DFT results

- Ge₂Si₅C₅ (#156), neutral germanium-site vacancy (3-fold site), 48-atom supercell, referenced to the pure elements: optPBE-vdW (remark: doubtful: it includes the strain energy of another functional's geometry) formation enthalpy 4.97 eV
- IrPdSi (#216), neutral palladium-site vacancy, 48-atom supercell, referenced to the pure elements: MACE-MPA-0 (machine-learned potential) formation enthalpy 1.80 eV
- Ti₆AlGaC (#216): mBEEF average DOS within approximately ±0.4 eV of the Fermi level 0.945 states/eV per atom, spin polarization near EF -14.49 %, maximum local spin moment 0.290 μB, formation energy referenced to the Fm3̄m phases of Ti₆Ga₂C and Ti₆Al₂C 0.864 meV atom⁻¹
- aluminium chloride (AlCl₃), two-dimensional (2D) nanosheet: mBEEF E_vac − E_CBM 2.13 eV
- ZrPd14Au (P4/mmm), neutral Au-on-Pd antisite (site 5 of 5), 32-atom cell, from the pure elements: DFT-PBEsol formation enthalpy -0.08 eV
- Co₂PtNi₄ (#44): BEEF-vdW (remark: doubtful: it includes the strain energy of another functional's geometry) formation energy from the elements 0.01 eV/atom
- MgRh₄Al₃ (#123), neutral magnesium-site vacancy, 32-atom supercell, referenced to the pure elements: DFT-PBEsol formation enthalpy 2.71 eV
- ThP₂S₆ (#84), (101) slab, 11.3 Å thin film: DFT-HSE06 calculated bandgap 3.06 eV